Calculations on the etch step (*O)SiF3 + HCl(g) → *OH + SiClF3(g) (HCl breaking the last Si-O back bond; once the site has reacted with 3 HF) on bare α-quartz SiO₂(0001) reconstructed into surface Si–O–Si bridges (computational cell spanning 1.44 nm² in the surface plane) with r2SCAN+rVV10 (remark: charges from the smooth valence density) yield a net Bader charge on the Si atom involved in the reaction at the transition state of 3.24 e, a net Bader charge on the O atom involved in the reaction at the transition state of -1.54 e, a net Bader charge on the Cl atom involved in the reaction at the transition state of -0.62 e and a net Bader charge on the H atom involved in the reaction at the transition state of 0.58 e.